Compound, Symmetry, System, Method, Result
tetragonal Mg1 Pb2 Se1 Te2, #139, -, r²SCAN, conduction-band effective mass 0.22 m₀
cubic Cu1 Fe7, #225, -, EAM (force field), lowest Γ-point phonon frequency excluding acoustic modes (imaginary reported as negative) 92.19 cm⁻¹
trigonal ordered SnS₀.₂Se₁.₈, #156, -, rVV10, ΔE_f -0.32 eV atom⁻¹
monoclinic Bi1 Ca2 Mn1 O6, #12, -2.4% strain applied along the [010] axis, MACE-MPA-0 (machine-learned potential), strain-induced change in total energy 4.217 meV atom⁻¹; σ_uniaxial (tensile > 0) -4.311 GPa
rhombohedral Au1 Sb1 Sn4, #166, -, r²SCAN, ΔE_f 0.07 eV atom⁻¹
MgCd4Zn3S8, P3m1, +1.6% uniaxial strain along [0001], r²SCAN, conduction-band effective mass 0.20 m₀
triclinic C₁₄H₁₄N₄Se₄, #2, -, rVV10, lowest Γ-point phonon frequency excluding acoustic modes (imaginary reported as negative) 43.08 cm⁻¹
rhombohedral cadmium metagermanate (CdGeO₃), #167, -, PBE0, calculated E_g (direct) 3.557 eV; median energy of optical excitations 11.76 eV